| Crystal | Symmetry | Case | Method | Result |
|---|---|---|---|---|
| Ag2IF | Cmce, No. 64 | - | r2SCAN+rVV10 | E_f -0.72 eV atom⁻¹ |
| sodium tungsten oxide NaWO3 | P4/mbm, No. 127 | - | r²SCAN | density 7.36 g/cc; decomposition energy ΔE_d (compound minus competing phases) 1 meV/atom; cohesive energy of the solid 5.81 eV atom⁻¹; density of states at the Fermi level 0.20 per eV per atom |
| intermetallic NbCu3Pb10 | I4/m, No. 87 | - | r²SCAN | E_f 0.15 eV atom⁻¹ |
| mercury bismuth antimonide Hg3Bi2Sb2 | R-3m, No. 166 | - | r2SCAN+D4 | decomposition energy ΔE_d (compound minus competing phases) 40 meV/atom; density of states at the Fermi level 0.29 per eV per atom |
| Zr2N2Te | P6_3/mmc, No. 194 | - | HSE06 | calculated band gap 0.00 eV |
| LiIrSn2 | Fm-3m | - | optB86b-vdW | cell volume per atom 17.7 Å^3/atom |
| KSbO2 | C2/c | (010) surface | r²SCAN | γ_surf 0.17 J m-2 |
| Mg9Sb2AsN3 | Cmmm, No. 65 | - | r2SCAN+rVV10 | incompressibility 90 GPa |